Simulation summary

DD-RSH-CAM run on rhombohedral aluminium fluoride, Hf_Al center (remark: this charge state isn't settled) finished: distance from the Hf atom to its nearest neighbour, F (charge -2) = 1.99 Å, displacement of the Hf atom from the lattice site (charge -2) = 0.61 Å, distance from the Hf atom to its nearest neighbour, F (charge -3) = 1.99 Å, displacement of the Hf atom from the lattice site (charge -3) = 0.68 Å
r2SCAN meta-GGA run on calcium fluoride (No. 225), Hf_Ca center finished: distance from the Hf atom to its nearest neighbour, F (charge -1) = 2.13 Å, displacement of the Hf atom from the lattice site (charge -1) = 0.44 Å, distance from the Hf atom to its nearest neighbour, F (charge -2) = 2.26 Å, displacement of the Hf atom from the lattice site (charge -2) = 0.43 Å
HSE06 hybrid DFT run on rutile magnesium fluoride (No. 136), Hf_Mg center finished: distance from the Hf atom to its nearest neighbour, F (charge -1) = 2.02 Å, displacement of the Hf atom from the lattice site (charge -1) = 0.41 Å